C(CHCHO)CHCHCHCH ring adsorbed on Rh(100) / rev-vdW-DF2 (remark: this method missed its lab check) / Ead (negative = bound): -4.91 eV / formation energy relative to H2O(g), CH4(g) and H2(g): 5.23 eV
CH3CH2I(ads) on Mo(110) with an initial EtCp coverage of 2.3 per nm², 1.75 nm² cell / rev-vdW-DF2 (remark: this method missed its lab check on clean surfaces) / Ead (negative = bound): -0.77 eV